Simulation summary

ZnTe (space group F-43m), C on Te's site by r2SCAN+rVV10 -> Bader charge of the C atom in charge state 0 -0.93 e, Bader charge of the C atom in charge state -1 -1.28 e, Bader charge of the C atom in charge state -2 -1.32 e
low quartz (O2Si), carbon-for-silicon substitution by r2SCAN meta-GGA -> Bader charge of the C atom in charge state 0 2.33 e, Bader charge of the C atom in charge state -2 1.10 e